Simulation summary

- the gas-phase dissociative electron attachment e⁻ + SiMe2I → SiMeI + CH3⁻: ωB97M-V//ωB97X-D3(BJ) (remark: not checked against measurements) minimum energy thermochemically required for the reaction at 0 K 2.26 eV
- the gas-phase dissociative electron attachment e⁻ + MoOClBr → MoOCl⁻ + Br: r2SCAN-D4//ωB97X-D3(BJ) (remark: not checked against measurements; a ground state's spin is unsure) minimum energy thermochemically required for the reaction at 0 K 2.60 eV